Simulation summary

Within transition-state theory on rev-vdW-DF2//r2SCAN+rVV10, H2 adsorbed on β-Si3N4(0001) with 6.0 OH and 6.0 NH per nm², carrying the product of O-H* + Ru(tmm)(CO)3 → O-Ru(CO)3(tmm·H)* (1.50 nm² cell) (remark: not checked against measurements; the slab has a lower form) is found to have a log10 of the rate constant of molecular desorption in s⁻¹ (150 °C) of 12.9, a log10 of the rate constant of molecular desorption in s⁻¹ (250 °C) of 12.9, a log10 of the rate constant of molecular desorption in s⁻¹ (350 °C) of 12.8 and a log10 of the rate constant of molecular desorption in s⁻¹ (450 °C) of 12.8. dissociative electron attachment to gas-phase MnH(CO)4 yielding Mn(CO)4⁻ + H was studied in ωB97M-V//ωB97X-D3(BJ) (remark: not checked against measurements; far from the other functionals; the double hybrid and the other functionals disagree), where its thermochemical threshold energy at 0 K equals 0.93 eV. Within r2SCAN+rVV10//rev-vdW-DF2, the elementary step MoO2(CH3)Cl* + * → MoO2Cl* + CH3* on Mo(110) (remark: this method puts whole depositions too far uphill) is found to have a reaction energy (each species adsorbed separately) of -0.41 eV. Within ωB97M-V//ωB97X-D3(BJ), gaseous CHFCl2 (name: dichlorofluoromethane) is found to have a Cl 3p share of the orbital emptied by vertical ionization of 99 % and a root-mean-square radius of the orbital emptied by vertical ionization of 1.8 Å. Within ωB97M-V//ωB97X-D3(BJ), the gas-phase dissociative ionization e⁻ + B(SiMe3)Cl2 → BCl2⁺ + SiMe3 + 2 e⁻ (remark: not checked against measurements) is found to have a thermochemical threshold energy at 0 K of 11.15 eV. Within PBEsol on HSE06 geometries, a Si-site vacancy paired with a F-on-O substitution in low quartz (silica) (charge -2, spin 1/2, about C1 symmetry, nucleus: Si with 4 O at 1.61 to 1.62 Å, 4.23 Å from the atom with the most spin) (remark: HSE06, which gave the structure, may spread the hole too far) is found to have a net spin on the atom (in its Voronoi cell) of 0.002 electrons. Within LAK on r2SCAN geometries, a Zn atom (bonded to 4 O; 2.75 Å from the defect) at interstitial H (charge -1; as H on metal; nearest metals Zn at 1.6 Å, Zn at 2.7 Å, Zn at 2.8 Å, Zn at 3.0 Å and Zn at 3.2 Å) in amorphous gallium zinc oxide with an atomic Ga:Zn ratio of 1:5 (remark: such values missed their lab check; a learned potential made the glass; usually not the lowest form at this charge; includes a lasting rearrangement of the glass) is found to have a quadrupole coupling C_Q of ⁶⁷Zn of -32.8 MHz. Within ωB97M-V//ωB97X-D3(BJ), the homogeneous gas-phase protolytic reaction between AlH(CH3)2 and CH3OH producing AlH(CH3O)(CH3) and CH4 (remark: this method missed its lab check on activation energies) is found to have an activation enthalpy at 298 K (from separated reactants, singlet path) of -21.3 kJ/mol. Within CCSD(T)//ωB97X-D3(BJ), dissociative electron ionisation of an isolated LuF2 molecule giving neutral LuF, F⁺ and 2 outgoing electrons (remark: not checked against measurements) is found to have a thermochemical threshold energy at 0 K of 23.03 eV. The removal of one surface atom as SiCl2(g) on (2×1)-reconstructed Si(100) with OH/H-capped dimers (one of each per dimer, every OH on the same side of the row) after OH→Cl exchange of 3.4 per nm² (1.18 nm² cell) was studied in HSE06//r2SCAN+rVV10 (remark: not checked against measurements; an upper bound), where its removal energy (at the easiest site found, with any ligands taken from the surface) equals 5.36 eV. the elementary step SiBr4* + * → SiBr3* + Br* on NbSi2(10-12) with Si termination was studied in optB88-vdW//rev-vdW-DF2 (remark: not checked against measurements), where its reaction energy (each species adsorbed separately) equals -1.41 eV. Within r2SCAN meta-GGA, the surface monovacancy on fcc Al(331) (in a larger cell of 135 sites, ideal cut) (remark: this method missed its lab check on pure metals' adatoms) is found to have a migration barrier (along [-110]) of 0.56 eV and a migration barrier (across [-110]) of 1.14 eV. The reaction HfCl4 → HfCl3* + Cl* (dissociative adsorption) on bare (101) surface of anatase TiO2 (1.16 nm² cell) was studied in RPBE//r2SCAN+rVV10 (remark: r2SCAN+rVV10 missed its lab check on barriers; a higher saddle may lie on the way), where its activation barrier (from the adsorbed state) equals 0.37 eV, its transition-state energy (relative to the separated reactants) equals 0.18 eV and its reverse barrier equals 0.21 eV. Within PBEsol ΔSCF on r2SCAN+rVV10 geometries, a C atom (bonded to 3 H and C) of intact adsorbed acetic acid on aminated monoclinic HfO2(001), with 3.8 bridging NH2 and 3.8 bridging OH per nm² (coverage 0.95 per nm²) (remark: not checked against measurements; the surface is metastable, as it has a lower form; at best metastable, as a reacted form is lower; a bond of the surface opens) is found to have a core-level C 1s binding-energy shift (relative to C bonded to 3 H and C in gaseous AcOH) of -1.89 eV. Within PBE0-D3(BJ), gaseous CH2NH is found to have a C-H distance of 1.09 Å, a C-N distance of 1.26 Å and a N-H distance of 1.02 Å. Within transition-state theory on r2SCAN+rVV10, the reaction O-AlMe2* + O3 → O-AlMe(CH2-OOOH)* (oxidant's insertion; following O-H* + AlMe3 → O-AlMe2* + CH4; the grafted Al is bonded to one O and one OH of the surface) on hydroxylated α-Al2O3(0001), with 15.3 bridging OH per nm² (1.37 nm² cell) (remark: not checked against measurements; a higher saddle may lie on the way; one determinant describes ozone poorly) is found to have a log10 of the rate of crossing the barrier in s⁻¹ (from the gas at 1 Torr, per free site, 300 °C) of 3.6 and a log10 of the rate of crossing the barrier in s⁻¹ (from the gas at 1 Torr, per free site, 400 °C) of 3.5. tetragonal Pt2LaGe2 (r2SCAN structure) was studied in HSE06 + Boltzmann transport with a constant mean free path (remark: not checked against measurements), where its transverse orbital magnetoresistance Δρ/ρ (averaged over three axes, with field times mean free path at 100 T nm) equals 1.9 %, its transverse orbital magnetoresistance Δρ/ρ (averaged over three axes, with field times mean free path at 1000 T nm) equals 51 %, its longitudinal orbital magnetoresistance Δρ/ρ (averaged over three axes, with field times mean free path at 100 T nm) equals 0.63 % and its longitudinal orbital magnetoresistance Δρ/ρ (averaged over three axes, with field times mean free path at 1000 T nm) equals 13 %. polar orthorhombic (Pca21) HfO2 with Y on 3.12% of the cation sites and F on 1.56% of the anion sites (stress-free, one quasi-random Hf31YO63F cell, lowest unconstrained path found for polarization reversal in 32 formula units) was studied in r2SCAN meta-GGA (remark: not checked against measurements), where its switching barrier equals 62.6 meV per formula unit. Within LAK on r2SCAN geometries, a Zn atom (bonded to 4 O at 1.92 to 2.04 Å) in amorphous InGaZnO4 of low density (5.24 g/cm³) (defect-free, quenched sample 6) (remark: such values missed their lab check; a learned potential made the glass) is found to have a quadrupole coupling C_Q of ⁶⁷Zn of -18.3 MHz. Within r2SCAN meta-GGA, an O atom (neighbours Zn at 2.01 Å (which has 4 O), In at 2.07 Å (4 O), In at 2.20 Å (6 O); 2.69 Å from the defect) at an O vacancy (charge +2; the missing O was bonded to 2 In and 2 Zn; nearest metals Zn at 2.1 Å, In at 2.3 Å, In at 2.5 Å, Zn at 3.0 Å and Zn at 3.1 Å) in amorphous indium zinc oxide with an atomic In:Zn ratio of 1:1 (remark: such values missed their lab check; a learned potential made the glass) is found to have a quadrupole coupling C_Q of ¹⁷O of -2.59 MHz and a field-gradient asymmetry η of 0.07. Within transition-state theory with Eckart tunneling on ωB97M-V//ωB97X-D3(BJ), the gas-phase protolysis Ru(C2H5)Cp(CO)2 + CH3OH → Ru(C2H5)(CH3O)(CO)2 + CpH (remark: this method missed its lab check on rates; part of the path wasn't followed, so the barrier may be higher) is found to have a log10 of the reaction probability per collision (100 °C, high-pressure limit) of -25.3, a log10 of the reaction probability per collision (200 °C, high-pressure limit) of -21.1, a log10 of the reaction probability per collision (300 °C, high-pressure limit) of -18.4 and a log10 of the reaction probability per collision (400 °C, high-pressure limit) of -16.5. the gas-phase dissociation InFBr → InBr + F was studied in B2GP-PLYP-D3(BJ)//ωB97X-D3(BJ) (remark: not checked against measurements), where its bond dissociation energy at 0 K equals 2.66 eV. Within ωB97X-D3(BJ), gaseous Se(SiH3)⁻ (singlet, anion of: (silyl)selenium) is found to have a zero-point energy of 0.677 eV, a lowest harmonic wavenumber of 466 cm-1 and a highest harmonic wavenumber of 2117 cm-1. wurtzite AlN with Mg on 8.33% of the cation sites and Ti on 8.33% of the cation sites ((0001) film at +1% biaxial strain, one quasi-random Al40Mg4Ti4N48 cell) was studied in DFT-LDA (remark: the same calculation in r2SCAN+rVV10 missed its lab check), where its optical permittivity perpendicular to c equals 4.94 and its optical permittivity along c equals 5.31.